hafnia, recoil event initiated on the oxygen sublattice, baddeleyite-type monoclinic cell, a < b < c, β = 99°, recoil atom bonded to 4 Hf, 192-atom supercell at 0 K, PKA direction [-0.2 -0.29 -1], 33° off the direction to a bonded neighbour, impact parameter 0.9 Å to the O atom 2.5 Å ahead, single trajectory, PKA energy 42.8 eV by r2SCAN molecular dynamics → number of vacant Hf sites left 0.00, number of vacant O sites left 1, number of atoms left out of place (interstitial, shifted or on another element's site) 2, number of atoms that took a like atom's site 2, final distance of the struck atom from its site 2.5 Å